DFT results

Ag2 Au8 Pd1 in C2/m, monoclinic; r2SCAN; CIELAB lightness L*: 81; CIELAB a* (+ red, − green): 4; b* (CIELAB color): 9; colour coordinate C* (CIELAB): 10